DFT results

According to DFT-PBE, trigonal hafnium titanium aluminum nitride (Hf2Ti2AlN3) [P-3m1] (+0.75% biaxial strain in the (0001) plane) has a computed band gap of 0.00 eV.
At the WC level, monoclinic titanium ruthenium tungsten nitride (TiRuWN3) [Pm] shows a computed band gap of 0.00 eV.
At the DFT-PBE level, orthorhombic GeSi2O6 [C222] (-2% uniaxial strain along [001]) shows a computed band gap of 4.33 eV.
According to DFT-PBE, cubic hafnium niobium nitride (Hf3NbN4) [Pm-3m] has a computed band gap of 0.00 eV.
According to WC, a freestanding sheet of SnPbNF (+2.4% biaxial strain in its plane) (remark: doubtful: it relaxed to a cell whose proportions differ from the given one's by over 8%) has a computed band gap of 0.00 eV.
At the HSE06@PBE level, rhombohedral sodium lithium tantalum oxide (NaLiTa2O6) [R32] (+3% uniaxial strain along [1-100]) shows a computed band gap of 4.69 eV.
According to WC, orthorhombic palladium ruthenium germanide (Pd5RuGe3) [Amm2] has a computed band gap of 0.00 eV.
According to DFT (r2SCAN), orthorhombic Sn3SiGe2 [Imm2] (+2% biaxial strain in the (001) plane, other dimensions held) has a computed band gap of 0.00 eV.